Calculated properties

Ag$_{2}$Cr$_{2}$RhS$_{6}$ in C2/m, at 300 kelvin / r²SCAN (remark: metallic, and in good metals electrons carry most of the heat; the lattice part leaves out scattering by electrons, so may be too high) / κ$_{L}$ along a 3.5 W/(m·K) / LTC along the b-axis 3.6 W/(m·K) / κ$_{L}$,c 4.9 W/(m·K)
In$_{2}$MoO$_{6}$ in P4$_{2}$/mnm / r²SCAN / average volume per atom 12.3 Å³ per atom